DFT results

According to hybrid DFT (HSE06), O-site N in amorphous In-Ga mixed oxide ([In]:[Ga] = 1:5) (at an O site originally bonded to Ga at 1.85 Å, Ga at 1.90 Å, Ga at 1.91 Å) (remark: a learned potential made the glass; not checked against measurements, and a related check on crystals missed; a single hole may be bound too weakly; one site in one model) has an effective electron–electron correlation energy U of -0.54 eV.

According to hybrid DFT (HSE06), self-trapped holes (peroxide, charge state +2) in amorphous In-Zn-O (In:Zn = 2:1) (on atoms within a few Å of an O site at the top of the valence band, originally bonded to Zn at 1.90 Å, Zn at 2.06 Å, In at 2.19 Å, In at 2.34 Å) (remark: a learned potential made the glass; not checked against measurements, and a related check on crystals missed; a single hole may be bound too weakly; one site in one model) has an effective electron–electron correlation energy U of -1.04 eV.

According to hybrid DFT (HSE06), an O vacancy near the interface of amorphous SiO2 on amorphous InGaZnO4 (3.3 Å into the amorphous InGaZnO4 from interface 1, at a site bonded to 1 Ga + 1 In + 2 Zn) (remark: one site in one model; includes a wider rearrangement of the stack; not converged with the cell's size; a lower structure may be missing; this method missed its lab check) has a spacing of the (q/q−1) and (q+1/q) charge transition levels, U_eff = ε(q/q−1) − ε(q+1/q), at q = +1 of -0.43 eV.

According to DFT (r2SCAN), molecular O₂ at an interstitial site in a-Ga-Zn-O (Ga:Zn atomic ratio 5:1) (at a site beside a void where it rests at charge 0 as a triplet O2 molecule, with O bonded to no metal, and O bonded to no metal) (remark: a learned potential made the glass; not checked against measurements, and a related check on crystals missed; one site in one model) has an effective electron–electron correlation energy U of 0.35 eV.

At the hybrid DFT (HSE06) level, O-site N in amorphous Ga-Zn mixed oxide ([Ga]:[Zn] = 1:2) (at an O site originally bonded to Ga at 1.82 Å, Zn at 1.92 Å, Zn at 1.99 Å) (remark: a learned potential made the glass; not checked against measurements, and a related check on crystals missed; a single hole may be bound too weakly; one site in one model) shows an effective electron–electron correlation energy U of 1.05 eV.

According to hybrid DFT (HSE06), a peroxide-type STH defect (q = +2) in a-InGaZnO (In/Ga/Zn = 2/1/1) (on atoms within a few Å of an O site at the top of the valence band, originally bonded to Zn at 1.92 Å, In at 2.06 Å, In at 2.13 Å) (remark: a learned potential made the glass; not checked against measurements, and a related check on crystals missed; a single hole may be bound too weakly; one site in one model) has an effective electron–electron correlation energy U of -0.51 eV.

According to DD-PBE0, N on O's site in amorphous In-Zn oxide (In:Zn = 1:3) (at an O site originally bonded to Zn at 1.98 Å, Zn at 2.03 Å, Zn at 2.04 Å, In at 2.06 Å) (remark: a learned potential made the glass; not checked against measurements, and a related check on crystals missed; a single hole may be bound too weakly; one site in one model) has an effective electron–electron correlation energy U of -0.19 eV.

According to DD-PBE0, N occupying the oxygen site in a-InGaZnO₄ cooled from the melt at 3 K/ps (at an O site originally bonded to Zn at 1.97 Å, In at 2.10 Å, In at 2.27 Å, In at 2.45 Å) (remark: a learned potential made the glass; not checked against measurements, and a related check on crystals missed; a single hole may be bound too weakly; one site in one model) has an effective electron–electron correlation energy U of 0.21 eV.

At the hybrid DFT (HSE06) level, N on O's site in amorphous In-Ga oxide (In:Ga = 2:1) (mean over 5 sites with 2 In + 1 Ga around the replaced O) (remark: a learned potential made the glass; not checked against measurements, and a related check on crystals missed; a single hole may be bound too weakly) shows an effective electron–electron correlation energy U of 0.41 eV.

At the DD-PBE0 level, interstitial O in amorphous In-Ga-Zn oxide (In:Ga:Zn = 4:1:1) (at a site where it rests at charge 0 as a peroxide ion, with O bonded to In at 2.16 Å, In at 2.18 Å, and O bonded to Zn at 2.07 Å, In at 2.32 Å, In at 2.40 Å) (remark: a learned potential made the glass; not checked against measurements, and a related check on crystals missed; a single hole may be bound too weakly; one site in one model) shows an effective electron–electron correlation energy U of -0.86 eV.

According to hybrid DFT (HSE06), an O vacancy near the interface of monoclinic ZrO₂(001) on amorphous SiO₂ (1.5 Å into the monoclinic ZrO2 from interface 1, at a site bonded to 3 Zr) (remark: one site in one model; includes a wider rearrangement of the stack; this method missed its lab check) has a spacing of the (q/q−1) and (q+1/q) charge transition levels, U_eff = ε(q/q−1) − ε(q+1/q), at q = +1 of 0.48 eV.

According to HSE06 (relaxed in HSE06), a peroxide-type STH defect (q = +2) in a-InGaZnO (In/Ga/Zn = 2/3/1) (on atoms within a few Å of an O site at the top of the valence band, originally bonded to Zn at 1.92 Å, Zn at 1.94 Å, In at 2.02 Å) (remark: a learned potential made the glass; not checked against measurements, and a related check on crystals missed; one site in one model) has an effective electron–electron correlation energy U of -0.34 eV.

According to HISS, interstitial O atom in the vicinity of the a-Al₂O₃/a-InGaZn₄O₇ interface (1.4 Å into the amorphous Al2O3 from interface 2, bonded to 2 Al + 1 In at charge +1, bonded to 2 Al + 1 In at charge -2) (remark: one site in one model; the defect moves or rebonds away from this site; its depth differs with its charge; the same calculation in HSE06 missed its lab check) has a spacing of the (q/q−1) and (q+1/q) charge transition levels, U_eff = ε(q/q−1) − ε(q+1/q), at q = 0 of 1.08 eV and a spacing of the (q/q−1) and (q+1/q) charge transition levels, U_eff = ε(q/q−1) − ε(q+1/q), at q = -1 of -0.80 eV.

At the DFT (r2SCAN) level, an O-O dimer formed by self-trapped holes (peroxide, defect charge +2) in a-Ga₂O₃ (on atoms within a few Å of an O site at the top of the valence band, originally bonded to Ga at 1.81 Å, Ga at 1.90 Å, Ga at 1.94 Å) (remark: a learned potential made the glass; not checked against measurements, and a related check on crystals missed; a single hole may be bound too weakly; one site in one model; includes a lasting rearrangement of the glass) shows an effective electron–electron correlation energy U of -0.15 eV.

At the HISS level, N on O's site in amorphous In-Ga oxide (In:Ga = 3:1) (at an O site originally bonded to Ga at 1.81 Å, Ga at 1.99 Å, In at 2.10 Å) (remark: a learned potential made the glass; not checked against measurements, and a related check on crystals missed; a single hole may be bound too weakly; one site in one model; includes a lasting rearrangement of the glass) shows an effective electron–electron correlation energy U of -0.65 eV.

According to HISS, nitrogen substituting for oxygen in amorphous indium gallium zinc oxide (In:Ga:Zn = 1:3:2) (at an O site originally bonded to Ga at 1.86 Å, Ga at 1.87 Å, Ga at 2.19 Å, In at 2.30 Å) (remark: a learned potential made the glass; not checked against measurements, and a related check on crystals missed; a single hole may be bound too weakly; one site in one model; includes a lasting rearrangement of the glass) has an effective electron–electron correlation energy U of -0.43 eV.